Simulation summary

AgIn5Sb (I4mm, No. 107), (100)-oriented surface, 8.2 Å thick film / HSE06 (remark: doubtful: the cells may differ in a second way, such as a distortion that only some of them made, so their differences needn't come from the stated change) / WF 4.07 eV
Au2Al (Cmc21, No. 36), (010)-oriented surface, 4.4 Å thick film / r2SCAN / WF 4.61 eV
Sc2TaNbGe2, (001) film, about 15 Å thick, with Ti for the outermost Sc / PBEsol+SOC / WF 3.71 eV
CaMg4Au2 (P42/mnm, No. 136), (001)-oriented surface, 8.9 Å thick film / r2SCAN+SOC / WF 3.57 eV
L12 ScRh3, (111)-oriented surface, 4.5 Å thick film / r2SCAN+SOC / WF 4.45 eV
ScAgZn2 (Fm-3m, No. 225), (110)-oriented surface, 13.5 Å thick film / r2SCAN / WF 3.97 eV
CoNi2Sn4 (C2/m, No. 12), (110)-oriented surface, 7.6 Å thick film / r2SCAN+rVV10 / WF 4.60 eV
In7GaSe5S3, Sn_In (site 1 of 7) in a sheet, 1/14 substitution / PBEsol (remark: doubtful) / WF 4.44 eV
CoPdNi2 (P4/mmm, No. 123), (110)-oriented surface, 5.4 Å thick film / HSE06 (remark: doubtful: the run may have ended in a false, metastable or unconverged electronic or spin state) / WF 4.49 eV
ZrIr2Si, film with its surfaces parallel to the (001) planes, with a thickness of about 10 Å, orientation given in the ordered crystal's own axes / HSE06 / WF 4.40 eV
BaSrF2 (R-3m, No. 166), (11-20)-oriented surface, 4.4 Å thick film / r2SCAN / WF 2.13 eV
Y4AgZn (P4/mmm, No. 123), (110)-oriented surface, 10.0 Å thick film / HLE17 / WF 3.22 eV